Simulation summary

(2×2) adatom and rest-atom reconstruction of bare Si(111), C atom (bonded to 3 H and O) of intact adsorbed MeOH, adsorbed at an areal density of 0.65/nm² by r2SCAN ΔSCF on r2SCAN+rVV10 geometries (remark: the real surface's full reconstruction is left out; less sure, as electrons probably drifted into a level that the hole pulls down) => E$_B$(C 1s) (adsorbate-free surface E$_{vac}$ = 0, calibrated to one experimental line) 292.56 eV
pristine (10$\bar{1}$0)-oriented slab of wurtzite-phase ZnO, C atom (in C9H21O3Ti; bonded to 3 H and C; C-C 1.52 Å; one of 2 alike) of the adsorbed product of the step Ti(OiPr)4 → Ti(OiPr)3* + OiPr*, adsorbed at an areal density of 0.75/nm² by PBEsol ΔSCF on r2SCAN+rVV10 geometries (remark: its lab check passed, but had no case like this; the product may have lower forms) => E$_B$(C 1s) (adsorbate-free surface E$_{vac}$ = 0, calibrated to one experimental line) 290.72 eV